formula; functional; remark; result
the Σ17 (223)[1-10] symmetric tilt grain boundary in rock-salt ZrN; DFT (r2SCAN); not checked against measurements; "GB energy 1.982 J/m2; area-normalised excess volume 0.48 angstrom"
(22-41)[1-100] symmetric tilt grain boundary of hcp Ti; DFT (r2SCAN); this method missed its lab check; "GB energy 0.636 J/m2; area-normalised excess volume 0.09 angstrom"
(10-12)[1-210] symmetric tilt grain boundary in hcp Ru; DFT (PBEsol); the same calculation in r2SCAN missed its lab check; GB energy 1.016 J/m2
asymmetric 43.2° grain boundary (5 -8 4)/(-10 -2 1) (Σ35) in L12 Al3Li; DFT (r2SCAN); not checked against measurements; GB energy 0.62 J/m2